Computed values

According to AM05, BiSeCl (bismuth selenochloride) (Pnma) has a calculated lowest direct bandgap of 1.646 eV.

According to PBE, KNaBi2Hf4O12 (Pmm2) has an electron band mass of 0.51 m_e.

At the GW (G0W0 from PBEsol) level, InGaP2 (Cm) shows a calculated band gap of 1.45 eV. Experimentally, InGaP2 (phase not stated) has a band gap of 1.83 eV (p-type layer in tandem cell).

At the PBE level, the (11-20) surface of PtCoOSe (R3m) (4.7 Å film) shows an average DOS within approximately ±0.2 eV of the Fermi level of 0.973 states/eV per atom.

According to PBE+D3, the (11-20) surface of InGa2Al2Sb5 (R3m) (6.7 Å film) has an EA of 4.43 eV.

At the PW91 level, the point defect Zn_In (4-fold site) in TlIn3SbBi3 (Amm2) (16.7% Zn) shows an average DOS within approximately ±0.4 eV of the Fermi level of 0.431 states/eV per atom.

At the SevenNet-l3i5+D3(BJ) (machine-learned potential) level, the indium aluminum oxide InAlO3 (R3c) shows a bulk modulus B0 of 174 GPa.

At the PBE+D3(BJ) level, ordered InSe0.5S0.5 (Cm) shows a V/N of 24.5 Å3/atom.

According to SCAN, Bi2Sb2S3Te3 (Cm) (remark: doubtful: it includes the strain energy of another functional's geometry) has an enthalpy of formation of -0.16 eV/atom.

According to r²SCAN, Al substituting for Si (site 5 of 5) in Co3Ni2Si10 (C2/m) (1 in 30) has an average DOS within approximately ±0.4 eV of the Fermi level of 0.209 states/eV per atom.

At the PET-OMat-S+D3(BJ) (machine-learned potential) level, TiPbCl3I3 (P3) shows a lowest optical phonon frequency at Γ (imaginary shown as negative) of 29.44 1/cm.

According to PBEsol, an ordered GaP0.5As0.5(11-20) slab (P3m1) (7.9 Å film) has a calculated lowest direct bandgap of 1.732 eV. Experimentally, GaP0.5As0.5 (alloy, F-43m) has a smallest direct gap of 2.04 eV (polycrystal, 1e+17 carriers per cm³, 300 K, electroreflectance).

According to PBE, a body-centered tetragonal zinc(II) oxide(100) slab (8.3 Å film) has an EA of 4.27 eV. When ZnO (P63mc) is measured, the electron affinity is 4.35 eV (approximate).

According to optB88-vdW, a MnP-type zirconium monotelluride(100) slab (Pnma) (3.7 Å film) (remark: doubtful: it includes the strain energy of another functional's geometry) has a surface energy of 1.35 J/m^2.

At the PBE level, the point defect In_Ag in intermetallic AgLi5AlSn (R3m) (1 in 4) (remark: doubtful: it includes the strain energy of another functional's geometry) shows a ΔE_sub of -0.03 eV.

At the PBEsol level, the neutral point defect H_i in zirconium carbosulfide MAX phase (32-atom cell, from the pure elements) shows a formation enthalpy of 0.96 eV.

According to PBEsol, the titanium tantalum carbide TiTaC2 (R-3m) has a V/N of 10.4 Å3/atom.

According to PBEsol, Cd2AsBr (P3m1) has an average DOS within approximately ±0.4 eV of the Fermi level of 0.145 states/eV per atom.

At the rev-vdW-DF2 level, a freestanding sheet of SnGeSeTe (P21/m) (1 layer) (remark: doubtful) shows an EA of 3.53 eV.

According to WC, the neutral point defect V_Ca in cubic calcium fluoride (24-atom cell) has a total magnetic moment per cell of 2 μ_B and a maximum spin magnetic moment on a single atom of 0.191 μ_B.

At the RPBE level, intermetallic TaFe3 (Fm-3m) shows an average DOS within approximately ±0.4 eV of the Fermi level of 0.650 states/eV per atom, a degree of spin polarisation around EF of 5.32 %, a Γ-point frequency of the computational cell's topmost phonon branch of 237.3 1/cm, a maximum spin magnetic moment on a single atom of 2.647 μ_B and a ΔE_mix vs. Im-3m Ta and Im-3m Fe of -103.6 meV atom⁻¹.

According to PBEsol, Cu2SeSO8 (Amm2) has a crystal density of 4.426 g cm⁻³, a mean nearest-neighbour distance of 1.637 Å, a lattice parameter along the a axis of 6.480 Å, a unit cell dimension b of 5.386 Å, a cell length c of 7.872 Å and an average nearest-neighbor distance around Se (CN = 4) of 1.677 Å.

According to PBEsol, a neutral P vacancy (site 1 of 2) in Ga4NP3 (P-4m2) (32-atom cell, from the pure elements) (remark: doubtful: it includes the strain energy of another functional's geometry) has a formation enthalpy of 2.81 eV.

According to LDA, the (100) surface of BiCuSeO (P4/nmm) (3.9 Å film) has an EA of 3.62 eV.